Relaxed structures from a DFT study of interstitial Ni at the As core of the Frank partial of vacancy type in GaAs (F-43m)

They can include metastable forms and reference structures, such as a clean host or a free molecule. Learned potentials proposed many of the starting structures, and made any amorphous part.

The defect in the dipole's cell (As308Ga308Ni), relaxed in r2SCAN:
617
Lattice="21.3215 -21.2769 -1.8854 20.0624 21.2769 1.9412 0 0 16.0337" pbc="T T T"
As 26.307 -8.603 0.045
Ga 28.522 -7.567 -0.008
As 33.079 -7.433 0.039
Ga 7.866 -6.66 0.04
As 28.497 -5.166 0.013
As 14.844 -4.964 0.043
Ga 24.008 -4.547 0.041
As 7.914 -4.193 0.026
Ga 30.546 -3.85 0.027
Ga 10.274 -3.633 -0.041
Ga 3.35 -2.969 0.029
As 24.09 -2.11 0.037
Ga 29.526 -1.676 0.025
Ga 26.348 -1.211 0.022
As 3.492 -0.486 0.04
As 19.114 -18.338 0.092
Ga 21.504 -17.581 0.099
As 21.615 -15.12 0.083
Ga 23.989 -14.357 0.092
Ga 16.959 -14.104 0.078
As 24.005 -11.889 0.067
As 17.016 -11.639 0.069
Ga 26.336 -11.076 0.065
Ga 19.365 -10.954 0.068
Ga 12.436 -10.415 0.075
As 19.387 -8.502 0.061
As 12.451 -7.961 0.085
Ga 21.711 -7.761 0.055
Ga 14.818 -7.398 0.05
Ga 35.282 -6.246 0.058
As 21.707 -5.312 0.051
Ga 17.187 -4.326 0.058
As 35.281 -3.721 0.054
Ga 37.64 -2.844 0.058
As 17.23 -1.903 0.076
Ga 19.546 -1.17 0.061
Ga 12.702 -0.611 0.067
As 37.709 -0.348 0.051
As 12.599 1.708 0.855
Ga 9.508 7.501 1.852
As 14.082 7.655 1.927
As 9.584 9.992 1.905
Ga 11.704 11.355 1.933
Ga 29.668 -10.543 1.951
As 29.747 -8.079 2.01
Ga 25.165 -7.773 2.045
Ga 31.891 -6.725 2.025
As 25.153 -5.318 2.043
Ga 27.401 -4.362 2.025
As 31.88 -4.222 2.035
As 4.499 -3.858 2.028
Ga 6.885 -3.194 2.025
Ga 34.057 -2.905 2.045
As 27.716 -1.933 2.028
Ga 22.984 -1.25 2.046
As 7.161 -0.689 2.006
As 34.066 -0.287 2.041
Ga 4.806 0.298 2.018
Ga 38.954 0.462 2.049
Ga 31.871 1.004 2.03
As 22.974 1.178 2.04
Ga 25.281 1.958 2.031
As 4.969 2.795 2.013
As 32.157 3.483 2.021
Ga 7.378 3.574 2.017
Ga 34.545 4.034 2.023
As 25.287 4.363 2.022
Ga 27.636 4.924 2.019
Ga 20.799 5.303 2.029
As 7.378 6.142 1.952
As 34.662 6.518 2.012
As 27.724 7.355 2.005
As 20.84 7.741 1.992
Ga 30.105 7.854 2.008
Ga 23.155 8.476 1.997
Ga 16.323 8.586 1.962
As 30.13 10.309 1.999
As 23.187 10.917 1.982
As 16.31 11.03 1.952
Ga 25.528 11.592 1.988
Ga 18.613 11.865 1.966
As 25.563 14.037 1.976
As 18.638 14.322 1.957
Ga 20.977 15.099 1.967
As 21.042 17.558 1.959
As 22.69 -18.415 2.104
Ga 17.946 -17.488 2.096
As 25.19 -15.168 2.096
As 18.078 -15.01 2.082
Ga 27.599 -14.404 2.148
Ga 20.445 -14.283 2.083
As 20.502 -11.818 2.071
As 27.541 -11.845 2.077
As 13.557 -11.344 2.068
Ga 22.845 -11.056 2.068
Ga 15.91 -10.722 2.071
As 22.854 -8.594 2.057
As 15.928 -8.271 2.067
As 8.96 -7.588 2.05
Ga 18.275 -7.626 2.064
Ga 11.308 -6.983 2.058
As 18.292 -5.186 2.063
As 11.322 -4.5 2.058
Ga 20.607 -4.456 2.057
Ga 13.731 -4.137 2.053
As 20.676 -2.018 2.056
As 13.7 -1.745 2.05
Ga 16.069 -1.073 2.074
As 16.246 1.323 2.078
Ga 18.512 2.1 2.053
As 18.504 4.529 2.051
Ga 13.976 5.25 2.086
As 11.592 4.679 2.457
As 12.766 1.447 3.382
As 10.814 6.746 3.741
Ga 12.833 8.237 3.896
As 12.896 10.708 3.94
As 15.152 14.261 3.95
As 19.966 20.873 3.948
As 30.93 -10.798 4.011
As 12.453 -7.955 4.038
Ga 28.509 -7.546 4.03
As 33.104 -7.299 4.049
As 28.49 -5.15 4.038
Ga 24.014 -4.549 4.05
Ga 30.548 -3.851 4.044
Ga 3.344 -2.985 4.021
Ga 29.53 -1.675 4.016
Ga 26.358 -1.219 4.046
As 3.485 -0.509 3.986
Ga 1.16 0.391 3.993
As 30.531 0.514 4.039
Ga 35.363 0.528 4.038
As 26.387 1.16 4.044
Ga 21.849 2.017 4.047
Ga 15.037 2.135 4.01
As 8.545 2.543 4.028
As 35.622 3.055 4.033
Ga 3.767 3.63 4.013
As 28.731 4.121 4.042
As 21.897 4.451 4.036
Ga 31.121 4.479 4.037
Ga 24.206 5.191 4.042
As 31.215 6.934 4.018
Ga 33.582 7.475 4.019
As 24.266 7.619 4.001
As 17.429 7.787 3.986
Ga 26.607 8.267 3.987
Ga 19.727 8.583 3.995
As 26.642 10.699 3.986
As 19.749 11.032 3.976
Ga 29.018 11.232 3.998
Ga 15.131 11.775 3.953
Ga 22.074 11.789 3.983
As 22.118 14.244 3.973
Ga 24.472 14.949 3.981
Ga 17.469 15.133 3.958
As 17.502 17.603 3.95
Ga 19.87 18.397 3.957
As 19.116 -18.338 4.104
Ga 21.508 -17.587 4.109
As 21.607 -15.124 4.088
Ga 23.976 -14.364 4.081
Ga 16.956 -14.109 4.083
As 24.001 -11.891 4.069
As 17.015 -11.644 4.074
Ga 26.325 -11.056 4.058
Ga 19.364 -10.956 4.073
Ga 12.442 -10.407 4.057
As 26.299 -8.589 4.053
As 19.389 -8.504 4.067
Ga 21.714 -7.762 4.061
Ga 14.817 -7.386 4.08
Ga 7.855 -6.667 4.054
Ga 35.317 -6.182 4.06
As 21.713 -5.314 4.058
As 14.838 -4.948 4.083
Ga 17.186 -4.331 4.07
As 7.893 -4.2 4.052
As 35.292 -3.68 4.053
Ga 37.652 -2.824 4.065
As 24.098 -2.113 4.05
As 17.233 -1.909 4.058
Ga 19.549 -1.169 4.052
Ga 12.686 -0.837 4.111
As 37.715 -0.335 4.055
Ga 8.218 0.068 4.132
As 19.548 1.262 4.083
As 15.091 4.529 4.104
Ga 17.374 5.354 4.051
Ga 10.259 -3.679 4.164
Ga 11.022 2.982 4.16
As 10.331 -1.263 4.8
Ga 28.604 1.833 4.799
Ni 9.991 6.053 5.771
As 7.591 5.976 5.941
As 13.995 7.618 5.948
Ga 11.83 11.55 5.94
Ga 27.607 -14.422 5.98
As 27.55 -11.844 6.035
As 4.45 -3.883 6.039
As 27.739 -1.929 6.048
Ga 4.623 0.282 6.028
Ga 31.93 0.883 6.041
As 22.933 1.165 6.047
Ga 25.211 1.917 6.038
As 4.942 2.737 6.007
As 32.154 3.419 6.03
Ga 7.361 3.524 6.009
Ga 34.53 4.025 6.036
As 25.33 4.344 6.027
Ga 27.663 5.061 6.024
Ga 20.785 5.292 6.038
As 34.658 6.51 6.026
As 27.709 7.455 6.011
As 20.847 7.732 5.997
Ga 30.107 7.875 6.015
Ga 23.16 8.474 6.003
Ga 16.254 8.552 5.975
As 30.136 10.325 6.006
As 23.184 10.913 5.99
As 16.295 11.011 5.966
Ga 25.529 11.568 5.996
Ga 18.601 11.853 5.975
As 25.558 14.018 5.989
As 18.631 14.313 5.966
Ga 20.97 15.09 5.973
As 21.036 17.55 5.962
As 22.699 -18.415 6.119
Ga 17.943 -17.487 6.104
As 25.192 -15.166 6.07
As 18.075 -15.009 6.091
Ga 20.44 -14.282 6.087
As 20.499 -11.817 6.077
As 13.545 -11.323 6.076
Ga 22.84 -11.054 6.067
Ga 15.908 -10.738 6.078
Ga 29.665 -10.499 6.085
As 22.854 -8.592 6.065
As 15.931 -8.293 6.073
As 29.735 -8.048 6.062
Ga 25.163 -7.768 6.058
As 8.971 -7.596 6.059
Ga 18.275 -7.635 6.072
Ga 11.357 -7.124 6.07
Ga 31.891 -6.713 6.069
As 25.155 -5.314 6.056
As 18.291 -5.198 6.07
As 11.405 -4.7 6.07
Ga 20.606 -4.466 6.063
Ga 27.403 -4.356 6.053
As 31.876 -4.209 6.062
Ga 13.738 -4.043 6.09
Ga 6.815 -3.222 6.05
Ga 34.072 -2.919 6.064
As 20.655 -2.029 6.061
As 13.841 -1.594 6.122
Ga 22.968 -1.262 6.054
Ga 16.19 -1.046 6.082
As 6.88 -0.712 6.052
As 34.127 -0.316 6.052
Ga 38.965 0.461 6.063
As 16.042 1.36 6.108
Ga 18.38 2.113 6.071
As 11.467 4.301 6.141
As 18.476 4.538 6.061
Ga 13.791 5.189 6.068
Ga 9.948 8.201 6.101
As 10.316 -1.257 7.325
Ga 28.604 1.836 7.272
As 10.884 6.913 7.925
Ga 12.845 8.36 7.945
Ga 26.328 -11.07 8.038
As 7.895 -4.208 8.048
Ga 10.261 -3.68 7.972
Ga 26.357 -1.214 8.042
Ga 8.226 0.075 7.972
Ga 1.157 0.391 8.039
As 30.529 0.518 8.04
As 26.388 1.165 8.034
As 19.553 1.256 8.044
As 35.622 3.052 8.041
Ga 3.782 3.631 7.996
As 28.73 4.129 8.011
As 21.903 4.448 8.034
Ga 31.122 4.481 8.019
Ga 24.21 5.191 8.012
As 31.214 6.936 8.018
Ga 33.577 7.49 8.024
As 24.263 7.617 8.012
As 17.43 7.787 7.98
Ga 26.605 8.263 8.033
Ga 19.729 8.577 7.991
As 26.637 10.693 8.012
As 12.932 10.796 7.954
As 19.744 11.025 7.983
Ga 29.01 11.229 8.009
Ga 15.161 11.824 7.97
Ga 22.068 11.779 7.991
As 22.103 14.231 7.981
As 15.165 14.299 7.958
Ga 24.45 14.931 7.987
Ga 17.482 15.152 7.969
As 17.512 17.619 7.959
Ga 19.883 18.406 7.967
As 19.996 20.88 7.957
As 19.111 -18.341 8.11
Ga 21.501 -17.583 8.111
As 21.608 -15.121 8.088
Ga 23.978 -14.355 8.064
Ga 16.958 -14.105 8.094
As 23.999 -11.887 8.066
As 17.016 -11.64 8.086
Ga 19.365 -10.956 8.081
Ga 12.436 -10.419 8.093
As 26.301 -8.597 8.057
As 19.39 -8.504 8.077
As 12.449 -7.965 8.103
Ga 21.714 -7.763 8.07
Ga 28.506 -7.542 8.082
Ga 14.817 -7.406 8.073
As 33.075 -7.402 8.069
Ga 7.858 -6.671 8.059
Ga 35.286 -6.231 8.078
As 21.712 -5.315 8.068
As 28.488 -5.147 8.071
As 14.846 -4.971 8.07
Ga 24.013 -4.549 8.062
Ga 17.191 -4.34 8.076
Ga 30.546 -3.848 8.075
As 35.282 -3.71 8.074
Ga 3.345 -2.985 8.052
Ga 37.643 -2.839 8.076
As 24.099 -2.112 8.056
As 17.24 -1.918 8.093
Ga 29.528 -1.671 8.065
Ga 19.556 -1.176 8.077
Ga 12.616 -0.726 8.085
As 3.481 -0.507 8.069
As 37.712 -0.345 8.068
Ga 35.362 0.526 8.066
Ga 21.853 2.015 8.051
As 8.514 2.579 8.055
As 15.017 4.549 8.077
Ga 17.328 5.357 8.052
Ga 14.986 2.161 8.194
Ga 10.893 3.362 8.301
As 12.642 1.617 8.906
Ga 9.505 7.605 9.771
As 7.414 6.148 9.946
As 14.099 7.701 9.932
As 9.559 10.076 9.92
Ga 11.702 11.394 9.945
Ga 27.497 -14.321 10.039
Ga 4.798 0.294 10.04
Ga 25.282 1.96 10.047
As 4.98 2.796 10.023
As 32.157 3.482 10.039
Ga 7.399 3.564 10.041
Ga 34.544 4.034 10.042
As 25.288 4.364 10.036
As 18.493 4.531 10.036
Ga 27.637 4.924 10.036
Ga 20.794 5.302 10.029
As 34.661 6.518 10.03
As 27.723 7.355 10.021
As 20.836 7.739 10.008
Ga 30.104 7.855 10.024
Ga 23.152 8.472 10.012
Ga 16.343 8.597 9.992
As 30.128 10.309 10.015
As 23.183 10.913 10
As 16.323 11.042 9.976
Ga 25.523 11.586 10.006
Ga 18.623 11.869 9.989
As 25.555 14.029 9.995
As 18.64 14.325 9.977
Ga 20.977 15.096 9.986
As 21.038 17.553 9.978
As 22.688 -18.413 10.119
Ga 17.944 -17.489 10.112
As 25.143 -15.159 10.082
As 18.078 -15.012 10.098
Ga 20.444 -14.283 10.093
As 20.5 -11.819 10.085
As 27.506 -11.807 10.061
As 13.557 -11.344 10.087
Ga 22.842 -11.057 10.075
Ga 15.911 -10.726 10.09
Ga 29.702 -10.601 10.055
As 22.851 -8.596 10.074
As 15.93 -8.275 10.087
As 29.765 -8.131 10.068
Ga 25.161 -7.779 10.065
As 8.958 -7.587 10.071
Ga 18.278 -7.632 10.082
Ga 11.308 -6.989 10.078
Ga 31.892 -6.749 10.077
As 25.151 -5.321 10.066
As 18.296 -5.193 10.081
As 11.317 -4.505 10.079
Ga 20.61 -4.461 10.073
Ga 27.393 -4.351 10.074
As 31.885 -4.242 10.073
Ga 13.723 -4.137 10.073
As 4.489 -3.869 10.054
Ga 6.873 -3.222 10.064
Ga 34.056 -2.914 10.073
As 20.682 -2.022 10.071
As 27.711 -1.924 10.066
As 13.694 -1.73 10.077
Ga 22.989 -1.252 10.063
Ga 16.075 -1.081 10.075
As 7.134 -0.727 10.067
As 34.065 -0.292 10.061
Ga 38.951 0.458 10.072
Ga 31.872 1.003 10.05
As 22.977 1.176 10.056
As 16.23 1.317 10.085
Ga 18.506 2.103 10.062
Ga 13.923 5.302 10.115
As 11.504 4.755 10.463
As 12.696 1.54 11.401
As 10.822 6.915 11.679
Ga 12.895 8.287 11.92
As 12.896 10.728 11.949
Ga 3.347 -2.974 12.047
Ga 29.527 -1.68 12.043
As 3.492 -0.491 12.021
Ga 1.158 0.392 12.014
Ga 15.028 2.146 12.013
Ga 3.761 3.64 12.008
As 21.893 4.452 12.04
Ga 17.406 5.357 12.049
As 31.215 6.934 12.035
Ga 33.582 7.475 12.037
As 24.266 7.619 12.017
As 17.444 7.788 12.009
Ga 26.608 8.267 12.004
Ga 19.738 8.585 12.019
As 26.642 10.698 12.004
As 19.752 11.032 11.998
Ga 29.017 11.232 12.017
Ga 15.136 11.782 11.975
Ga 22.076 11.787 12.004
As 22.115 14.24 11.993
As 15.152 14.261 11.967
Ga 24.467 14.941 12.003
Ga 17.469 15.133 11.978
As 17.501 17.602 11.969
Ga 19.869 18.396 11.977
As 19.965 20.873 11.968
As 19.114 -18.343 12.119
Ga 21.504 -17.587 12.124
As 21.599 -15.124 12.103
Ga 23.961 -14.355 12.095
Ga 16.96 -14.111 12.101
As 23.987 -11.888 12.086
As 17.018 -11.646 12.092
Ga 26.307 -11.058 12.072
Ga 19.367 -10.958 12.092
Ga 12.443 -10.405 12.076
As 26.299 -8.592 12.072
As 19.388 -8.506 12.087
As 12.453 -7.951 12.059
Ga 21.712 -7.766 12.08
Ga 28.523 -7.574 12.067
As 33.078 -7.45 12.069
Ga 14.817 -7.381 12.094
Ga 7.86 -6.664 12.079
Ga 35.278 -6.251 12.081
As 21.708 -5.318 12.078
As 28.496 -5.171 12.069
As 14.837 -4.941 12.099
Ga 24.009 -4.554 12.071
Ga 17.187 -4.329 12.082
As 7.898 -4.196 12.086
Ga 30.546 -3.856 12.073
As 35.28 -3.725 12.071
Ga 37.638 -2.845 12.084
As 24.091 -2.116 12.071
As 17.235 -1.907 12.065
Ga 19.551 -1.167 12.061
Ga 26.344 -1.209 12.068
Ga 12.677 -0.788 12.116
As 37.707 -0.349 12.073
As 30.531 0.511 12.058
Ga 35.359 0.523 12.057
As 26.382 1.168 12.063
As 19.541 1.265 12.092
Ga 21.844 2.019 12.057
As 8.545 2.591 12.073
As 35.621 3.052 12.051
As 28.729 4.12 12.06
As 15.132 4.537 12.066
Ga 31.12 4.479 12.056
Ga 24.203 5.192 12.053
Ga 10.262 -3.666 12.185
Ga 8.236 0.089 12.16
Ga 10.988 3.19 12.253
As 10.338 -1.243 12.819
Ga 28.603 1.831 12.816
Ga 9.562 7.328 13.82
As 7.358 6.133 13.929
As 9.611 9.889 13.868
Ga 29.744 -10.682 14.013
As 29.785 -8.189 14.04
Ga 4.661 0.325 14.047
As 4.948 2.806 14.019
As 32.154 3.417 14.047
Ga 7.366 3.586 14.043
As 25.323 4.349 14.044
Ga 27.659 5.06 14.04
As 34.66 6.51 14.044
As 13.989 7.538 13.957
As 27.709 7.455 14.028
As 20.857 7.732 14.018
Ga 30.107 7.875 14.032
Ga 16.247 8.521 13.999
Ga 23.167 8.476 14.022
As 30.137 10.325 14.024
As 23.19 10.915 14.009
As 16.284 10.985 13.984
Ga 11.693 11.327 13.953
Ga 25.534 11.57 14.016
Ga 18.593 11.843 13.996
As 25.562 14.021 14.009
As 18.627 14.306 13.984
Ga 20.969 15.089 13.992
As 21.038 17.551 13.982
As 22.694 -18.413 14.134
Ga 17.944 -17.487 14.12
As 25.151 -15.162 14.102
As 18.079 -15.009 14.11
Ga 20.446 -14.283 14.112
Ga 27.512 -14.337 14.088
As 20.501 -11.818 14.1
As 27.517 -11.824 14.071
As 13.547 -11.323 14.093
Ga 22.843 -11.057 14.096
Ga 15.909 -10.737 14.094
As 22.851 -8.595 14.086
As 15.93 -8.291 14.087
Ga 25.161 -7.779 14.079
As 8.977 -7.594 14.079
Ga 18.274 -7.631 14.089
Ga 11.361 -7.108 14.09
Ga 31.894 -6.769 14.065
As 25.151 -5.321 14.074
As 18.287 -5.193 14.087
As 11.408 -4.68 14.092
Ga 20.6 -4.462 14.08
Ga 27.394 -4.349 14.059
As 31.888 -4.253 14.068
Ga 13.738 -4.015 14.099
As 4.465 -3.865 14.058
Ga 6.831 -3.186 14.08
Ga 34.071 -2.938 14.075
As 20.646 -2.025 14.078
As 27.727 -1.924 14.059
As 13.847 -1.565 14.121
Ga 22.958 -1.259 14.07
Ga 16.195 -1.03 14.083
As 6.918 -0.657 14.098
As 34.123 -0.326 14.068
Ga 38.959 0.455 14.078
Ga 31.93 0.881 14.058
As 22.927 1.169 14.061
As 16.036 1.373 14.12
Ga 25.205 1.923 14.055
Ga 18.373 2.114 14.08
Ga 34.529 4.024 14.052
As 18.493 4.538 14.069
Ga 13.888 5.089 14.079
Ga 20.796 5.291 14.05
As 12.113 3.42 14.375
As 10.378 -1.205 15.347
Ga 28.602 1.835 15.289
As 10.709 6.863 15.871
Ga 8.328 0.194 15.973
As 26.383 1.167 16.048
Ga 3.773 3.639 16.029
As 28.728 4.127 16.028
Ga 31.12 4.48 16.035
Ga 24.206 5.192 16.034
As 31.215 6.936 16.035
Ga 33.578 7.489 16.041
As 24.267 7.619 16.032
As 17.442 7.783 16
Ga 12.827 8.208 15.958
Ga 19.736 8.583 16.009
As 12.878 10.675 15.964
As 26.642 10.694 16.03
As 19.75 11.029 16
Ga 29.015 11.23 16.028
Ga 15.112 11.764 15.979
Ga 22.074 11.786 16.008
As 22.111 14.24 15.999
As 15.144 14.252 15.974
Ga 24.46 14.944 16.004
Ga 17.464 15.129 15.984
As 17.503 17.601 15.976
Ga 19.875 18.399 15.984
As 19.99 20.877 15.975
Ga 1.159 0.393 16.052
As 30.527 0.515 16.055
Ga 35.361 0.524 16.077
As 19.55 1.261 16.058
Ga 21.849 2.017 16.066
As 8.586 2.797 16.054
As 35.623 3.051 16.056
As 15.116 4.52 16.11
As 21.899 4.451 16.057
Ga 17.385 5.353 16.084
Ga 26.609 8.264 16.051
Ga 14.944 2.117 16.228
Ga 10.731 4.343 16.152
